First-principles data

InAlN2 in R-3m
functional: PET-OMAD-S (machine-learned potential)
mean lattice thermal conductivity at 300 K: 10.93 W/(m K)
lattice thermal conductivity across the c axis at 300 K: 10.90 W/(m K)
lattice thermal conductivity along the c axis at 300 K: 10.98 W/(m K)
mean lattice thermal conductivity at 300 K with a single isotope of each element: 10.94 W/(m K)